[HSE] intermetallic Zr5Fe4Co (space group P4/mmm), (101)-oriented surface, t_film = 9.2 Å (remark: doubtful: it includes the strain energy of another functional's geometry): γ_surf = 1.89 J/m2
[PBEsol+DMFT] chalcopyrite cadmium tin arsenide, Ni replacing Sn (Ni_Sn), sublattice concentration 1/8: largest long-lived d-shell local moment in the paramagnetic state = 0.036 Bohr magnetons, largest unscreened (instantaneous) d-shell local moment = 0.651 Bohr magnetons
[GGA-PBEsol] strontium zinc aluminum silicide Sr2Zn3Al4Si (space group P-4m2), neutral antisite Si on the Zn sublattice (Si_Zn) (4-fold site), 30 atoms per supercell: DOS within ~0.4 eV of E_F = 0.302 states/eV per atom
[GGA-PBEsol] CaAuIn2 (space group Cmcm), (001) surface, 11.3 Å film: WF = 4.08 eV
[r²SCAN] Ba2Zn4Ga3Si (space group P-4m2), neutral Zn vacancy (site 3 of 3), 30-atom cell: mean outward NN displacement Δr around the defect = -0.183 angstrom, maximum change in position of a host atom = 0.625 angstrom
[HSE] Cd5S4Te (space group I-4m2): calculated E_g (direct) = 1.384 eV; vs measured: CdS0.8Te0.2 (alloy, wurtzite, P63mc): optical gap 2.0 eV (film, direct allowed transition, optical transmission)
[HSE] intermetallic InAuNiSn (space group P3m1), neutral vacant Sn site (Va_Sn) (site 3 of 3), 36-atom supercell, referenced to the pure elements (remark: doubtful: it includes the strain energy of another functional's geometry): formation enthalpy = 2.05 eV
[PBEsol+DMFT] intermetallic Ru2Co5Ni3 (space group P3m1), Fe replacing Co (Fe_Co) (next to 9 Co and 3 Ru), 6.67% Fe substitution: largest long-lived d-shell local moment in the paramagnetic state = 1.046 Bohr magnetons, largest unscreened (instantaneous) d-shell local moment = 2.095 Bohr magnetons